LDA run on La10Sn4O3 (space group I4/mmm), Al substituting for Sn (9-fold site), 1 in 8 finished: density of states within about 0.4 eV of the Fermi level = 0.819 states/eV per atom
MACE-MPA-0 (machine-learned potential) run on trigonal Be3ZnCd2Se3Te3 (space group P31m) finished: transverse speed of sound in a polycrystal = 2.264 km/s, elastic Debye temperature = 256.6 K